Within r²SCAN, an O atom (bonded to 2 Ga and 1 Zn; 2.74 Å from the defect) at an O vacancy holding one H (charge +1; as H on metal; the missing O was bonded to 1 Ga and 2 Zn; nearest metals Ga at 1.8 Å, Zn at 2.1 Å, Zn at 2.8 Å, In at 3.1 Å and Ga at 3.7 Å) in underdense amorphous InGaZnO4 of density 4.75 g/cm³ (remark: such values missed their lab check; a learned potential made the glass) is found to have a ¹⁷O NMR quadrupolar coupling parameter C_Q of 5.44 MHz and an asymmetry parameter η of the electric field gradient tensor of 0.49.
Within HSE06 on r2SCAN geometries, an O atom (bonded to 1 In, 2 Ga and 1 Zn; to 2 Ga and 1 Zn without the defect; 2.84 Å from the defect) at an O vacancy holding two H (charge +2; as one H on metal and a hydroxyl; the missing O was bonded to 2 Ga and 1 Zn; nearest metals Ga at 1.9 Å, Ga at 2.0 Å, Zn at 2.9 Å, Ga at 3.3 Å and Ga at 3.3 Å) in amorphous phase of In-Ga-Zn-O with 1:3:2 cation stoichiometry (remark: such values missed their lab check; a learned potential made the glass) is found to have a ¹⁷O NMR quadrupolar coupling parameter C_Q of -3.91 MHz.
Within LAK on r2SCAN geometries, an O atom (neighbours Ga at 1.78 Å (which has 4 O), Ga at 1.78 Å (4 O); 3.63 Å from the defect) at an O vacancy (charge 0; the missing O was bonded to 3 Ga; nearest metals Ga at 1.3 Å, Ga at 1.7 Å, Ga at 2.4 Å, Ga at 3.3 Å and Ga at 3.7 Å) in a-Ga2O3 (remark: such values missed their lab check; a learned potential made the glass) is found to have a ¹⁷O NMR quadrupolar coupling parameter C_Q of -4.24 MHz and an asymmetry parameter η of the electric field gradient tensor of 0.84.
An O atom (bonded to 1 In, 2 Ga and 1 Zn; 3.95 Å from the defect) at interstitial H (charge -1; as H on metal; nearest metals Ga at 1.6 Å, In at 2.1 Å, Ga at 2.9 Å, Ga at 3.3 Å and Ga at 3.7 Å) in amorphous phase of In-Ga-Zn-O with 2:1:1 cation stoichiometry was studied in r²SCAN (remark: such values missed their lab check; a learned potential made the glass; usually not the lowest form at this charge; includes a lasting rearrangement of the glass), where its ¹⁷O NMR quadrupolar coupling parameter C_Q equals 2.95 MHz and its asymmetry parameter η of the electric field gradient tensor equals 0.60.
Within r²SCAN, an O atom (neighbours In at 2.08 Å (which has 6 O), In at 2.13 Å (5 O), In at 2.14 Å (6 O), In at 2.55 Å (6 O); 2.46 Å from the defect) at interstitial H (charge -1; as H on metal; nearest metals In at 1.9 Å, In at 2.0 Å, Ga at 2.8 Å, Ga at 3.0 Å and In at 3.3 Å) in amorphous phase of In-Ga-Zn-O with 2:2:1 cation stoichiometry (remark: such values missed their lab check; a learned potential made the glass; usually not the lowest form at this charge) is found to have a ¹⁷O NMR quadrupolar coupling parameter C_Q of 2.88 MHz and an asymmetry parameter η of the electric field gradient tensor of 0.21.
Within LAK on r2SCAN geometries, an O atom (bonded to 3 In and 1 Zn; 3.04 Å from the defect) at interstitial H (charge -1; as a hydroxyl; nearest metals In at 2.7 Å, In at 2.8 Å, In at 2.9 Å, In at 3.0 Å and Zn at 3.1 Å) in amorphous phase of In-Ga-Zn-O with 3:1:1 cation stoichiometry (remark: such values missed their lab check; a learned potential made the glass; metals trap two of the electrons, and in HSE06 such forms are almost never as stable as charge +1; includes a lasting rearrangement of the glass) is found to have a ¹⁷O NMR quadrupolar coupling parameter C_Q of 2.45 MHz.
An O atom (bonded to 4 In at 2.05 to 2.28 Å) in a-In2O3 (quenched, defect-free, sample ID 2) was studied in HSE06 on r2SCAN geometries (remark: such values missed their lab check; a learned potential made the glass), where its ¹⁷O NMR quadrupolar coupling parameter C_Q equals -2.35 MHz.
An O atom (bonded to 1 In and 2 Ga; 2.83 Å from the defect) at interstitial H (charge -1; as H on metal; nearest metals Zn at 1.6 Å, Ga at 1.8 Å, In at 3.1 Å, Ga at 3.2 Å and Ga at 3.2 Å) in amorphous In-Ga-Zn oxide (In:Ga:Zn = 1:2:1) was studied in HSE06 on r2SCAN geometries (remark: such values missed their lab check; a learned potential made the glass; usually not the lowest form at this charge), where its ¹⁷O NMR quadrupolar coupling parameter C_Q equals 6.55 MHz.
An O atom (bonded to 1 Ga and 3 Zn at 1.82 to 2.33 Å) in amorphous Ga-Zn oxide (Ga:Zn = 1:1) (defect-free, quenched sample 2) was studied in HSE06 on r2SCAN geometries (remark: such values missed their lab check; a learned potential made the glass; the sign means little, as η is near 1), where its ¹⁷O NMR quadrupolar coupling parameter C_Q equals 3.51 MHz.
Within r²SCAN, an O atom (of a hydroxyl; neighbours In at 2.18 Å (which has 6 O), In at 2.24 Å (6 O), In at 2.61 Å (5 O); H at 0.975 Å; 0.97 Å from the defect) at interstitial H (charge -1; as a hydroxyl; nearest metals In at 2.4 Å, In at 2.5 Å, Ga at 2.8 Å, In at 2.9 Å and In at 3.0 Å) in amorphous In-Ga oxide (In:Ga = 1:1) (remark: such values missed their lab check; a learned potential made the glass; it may ionize in a larger cell; metals trap two of the electrons, and in HSE06 such forms are almost never as stable as charge +1; includes a lasting rearrangement of the glass; the sign means little, as η is near 1) is found to have a ¹⁷O NMR quadrupolar coupling parameter C_Q of -5.55 MHz and an asymmetry parameter η of the electric field gradient tensor of 0.85.
An O atom (bonded to 1 In and 2 Zn; 3.30 Å from the defect) at an O vacancy holding one H (charge +1; as H on metal; the missing O was bonded to 1 In, 2 Ga and 1 Zn; nearest metals Ga at 1.8 Å, Zn at 2.0 Å, Ga at 2.3 Å, In at 2.6 Å and In at 3.3 Å) in amorphous phase of In-Ga-Zn-O with 2:1:3 cation stoichiometry was studied in LAK on r2SCAN geometries (remark: such values missed their lab check; a learned potential made the glass), where its ¹⁷O NMR quadrupolar coupling parameter C_Q equals 5.09 MHz.
Within r²SCAN, an O atom (bonded to 4 In; 3.70 Å from the defect) at interstitial H (charge -1; as a hydroxyl; nearest metals In at 2.4 Å, In at 2.5 Å, In at 2.5 Å, In at 2.6 Å and In at 3.1 Å) in amorphous phase of In-Ga-Zn-O with 10:1:1 cation stoichiometry (remark: such values missed their lab check; a learned potential made the glass; it may ionize in a larger cell; metals trap two of the electrons, and in HSE06 such forms are almost never as stable as charge +1; includes a lasting rearrangement of the glass) is found to have a ¹⁷O NMR quadrupolar coupling parameter C_Q of 2.29 MHz and an asymmetry parameter η of the electric field gradient tensor of 0.34.